compound & space group & system & functional & lattice constant a [Å] & lattice constant c [Å] & mean distance from the doped site to its 12 nearest neighbours [Å] & change in volume per atom [%] \\
\hline
Ge2NiZr & P4/nmm, tetragonal & Hf-for-Zr substitution, 1 in 8 & r2SCAN meta-GGA & 3.801 & 8.920 & 2.885 & -0.298 \\